DFT results

## 2H-AlN, W incorporated on the Al sublattice (W_Al), charge 0, spin 3/2, about Cs symmetry, nucleus: Al with 4 N at 1.87 to 1.90 Å, 3.18 Å from the atom with the most spin, mean of 2 alike
r2SCAN on HSE06 geometries results
remark: the ground state is unsure
aluminum-27 nuclear quadrupole coupling eQV_zz/h: -2.45 MHz
net spin within the atom's Voronoi cell: 0.015 electrons